{"compound": "W_3 on NH-terminated TiN(111), NH filling every site of the next N layer", "system": "no reaction with the surface", "method": "RPBE", "remark": "the same calculation in r2SCAN+rVV10 missed its lab check; rests on an intact structure that is metastable against reacting with the surface; an idealized termination", "energy of the heaped or upright form less the flat-lying form [eV]": -0.57}
{"compound": "cluster of 5 Zn atoms on Mo(110)", "system": "no reaction with the surface", "method": "r²SCAN+rVV10", "remark": "this method missed its lab check", "energy of the heaped or upright form less the flat-lying form [eV]": 0.99}
{"compound": "cluster of 4 Mg atoms on Pt(111)", "system": "no reaction with the surface", "method": "DFT-PBEsol", "remark": "the same calculation in r2SCAN+rVV10 missed its lab check", "energy of the heaped or upright form less the flat-lying form [eV]": 2.26}
{"compound": "a 4-atom Ru cluster on β-Si3N4(10-10) with 4.5 NH2 and 4.5 NH per nm²", "system": "unreacted with the surface", "method": "r²SCAN+rVV10", "remark": "this method missed its lab check; may include a change of the surface itself; an atom lies within the surface; a lower flat form between the capping groups may have been missed; rests on an intact structure that is metastable against reacting with the surface", "energy of the heaped or upright form less the flat-lying form [eV]": -0.39}